compound & system & functional & remark & Ge IAO charge (ground state) [e] \\
\hline
pseudomorphic Si0.5Ge0.5 on Si(001) & Ge atom (bonded to 1 Si at 2.41 Å and 2 Ge at 2.46 to 2.52 Å; 2.1 Å from the defect's centre; 6.2 Å into the Si0.5Ge0.5 from the interface) at a Si vacancy (charge -1; spin moment 1 μB; 4.9 Å into the Si0.5Ge0.5 from the interface) in a stack & hybrid DFT (HSE06) & one small model of the interface & -0.14 \\